With scalar-relativistic r²SCAN, we obtain for a pair of neutral F and La atoms in vacuum (most stable electronic state found) an energy of the next electron configuration found above the lowest (1.6 Å apart) of 0.10 eV.